{"formula": "ZrO2 with the monoclinic P21/c structure and dual cation substitution by Al (6.25%) and Ta (6.25%)", "case": "in-plane lattice fixed to the polar phase's (001) plane at 0% biaxial strain, most stable orientation of this phase, one Zr28Al2Ta2O64 special quasirandom structure", "xc": "r²SCAN+rVV10", "mean bond distance of Al to its bonded neighbours [Å]": 1.948}
{"formula": "perovskite-phase SrZrO3 with 1 aluminum and 1 tantalum co-substituted for zirconium in every 8 formula units", "case": "energetically most favorable arrangement found, stress-free cell (P-1)", "xc": "r²SCAN+rVV10", "remark": "not checked against measurements", "average Al–ligand bond length [Å]": 1.963, "length of the shortest bond to any aluminum atom [Å]": 1.931, "Al effective coordination number": 5.8, "largest deviation of Al from its ideal lattice site [Å]": 0.00, "largest deviation of O from its ideal lattice site [Å]": 0.54}